At the hybrid DFT (HSE06) level, Ba$_{2}$LaNbO$_{6}$ (P2$_{1}$/c) shows a calculated band gap of 4.59 eV.
At the hybrid DFT (HSE06) level, LaYO$_{3}$ (R$\bar{3}$) shows a calculated band gap of 5.52 eV.
According to r²SCANh, CsCu2VTe4 (Ama2) has a calculated band gap of 1.31 eV.
At the r²SCAN+rVV10 level, KAlSn$_{5}$ (P3$_{1}$21) shows a calculated band gap of 0.67 eV.
According to hybrid DFT (HSE06), Rb$_{3}$Bi$_{2}$As$_{5}$ (P4$_{1}$) has a calculated band gap of 1.59 eV.
According to hybrid DFT (HSE06), NaVO2 (R-3m) has a calculated band gap of 2.40 eV.
At the hybrid DFT (HSE06) level, ZnGa$_{2}$SnN$_{4}$ (I$\bar{4}$2m) shows a calculated band gap of 1.90 eV.
At the hybrid DFT (HSE06) level, CaMgSn$_{2}$O$_{6}$ (R3) shows a calculated band gap of 4.47 eV.
According to hybrid DFT (HSE06), WZ GaAs has a calculated band gap of 1.33 eV. Experiment gives GaAs (phase not stated) a band gap of 1.43 eV (near room temperature).
According to r²SCANh, SrCaTa$_{2}$Nb$_{2}$O$_{12}$ (P2/c) has a calculated band gap of 5.09 eV.
At the DFT-PBEsol level, Mo2GaB (P63/mmc) shows a calculated band gap of 0.00 eV.
At the G0W0 with spin-orbit coupling level, ZnTeO$_{4}$ (Cmmm) shows a calculated band gap of 2.61 eV.
According to optB86b-vdW, Ti$_{2}$CH$_{2}$ (P3m1) has a calculated band gap of 0.00 eV.
According to DFT (r2SCAN), Sc$_{2}$S$_{3}$ (C2/m) has a calculated band gap of 1.14 eV. In the lab, Sc2S3 (Fddd) shows a band gap of 2.8 eV.
According to B3LYP, Li$_{5}$Al$_{3}$B$_{2}$Te$_{10}$ (P1) has a calculated band gap of 2.66 eV.
At the hybrid DFT (HSE06) level, KBeInSiS$_{4}$ (C2) shows a calculated band gap of 2.84 eV.